triclinic ZrTiMo2C4 (P-1, no. 2), Hf_Zr, 1 out of 4 by r2SCAN+SOC → DOS near EF (about ±0.4 eV) 0.325 states/eV per atom
trigonal Al5BN3As3 (P3m1, no. 156), B_Al⁰ (site 1 of 5), 48-atom supercell by vdW-DF3-opt1 → DOS near EF (about ±0.4 eV) 0.120 states/eV per atom
WC-type ZrTe, S_Te, 1 out of 18 by DFT (r2SCAN) → DOS near EF (about ±0.4 eV) 0.227 states/eV per atom
tetragonal Y2Rh4AlGe3 (P-4m2, no. 115), Au_Rh (site 1 of 3), 25% Au-doped by hybrid DFT (HSE06) → DOS near EF (about ±0.4 eV) 0.480 states/eV per atom
tetragonal LaAuIn5 (P4/mmm, no. 123) by r2SCAN+rVV10 → DOS near EF (about ±0.4 eV) 0.410 states/eV per atom
tetragonal BaAu2Bi4 (P4_2/mnm, no. 136) by DFT (r2SCAN) → DOS near EF (about ±0.4 eV) 0.428 states/eV per atom
L12 UAl3, Sn_Al, 1 out of 24 by DFT (LDA) (remark: not the ground state) → DOS near EF (about ±0.4 eV) 1.621 states/eV per atom, near-EF spin polarization 36.95 %, largest local magnetic moment (spin contribution) 1.550 μB
tetragonal Zr2Nb2CN (P4mm, no. 99) by r2SCAN+SOC → DOS near EF (about ±0.4 eV) 0.658 states/eV per atom
hexagonal CuIn (P6_3/mmc, no. 194), Cd_In, 1 out of 12 by DFT (r2SCAN) (remark: doubtful) → DOS near EF (about ±0.4 eV) 0.357 states/eV per atom
tetragonal La2ScAg (P4mm, no. 99), Ag_Sc⁰, 32-atom supercell by DFT (PBEsol) → DOS near EF (about ±0.4 eV) 1.264 states/eV per atom
tetragonal Ba2MnPt3Sn4 (P-4m2, no. 115), V_Sn⁰ (site 1 of 3), 30-atom supercell by DFT (LDA) → DOS near EF (about ±0.4 eV) 0.633 states/eV per atom, near-EF spin polarization -3.38 %, net magnetic moment of the simulation cell (spin only) 10.54 μB, largest local magnetic moment (spin contribution) 3.793 μB
monoclinic GaB3N2P2 (Cm, no. 8), B_Ga⁰ (3-fold site), 32-atom supercell by r2SCAN+SOC → DOS near EF (about ±0.4 eV) 0.115 states/eV per atom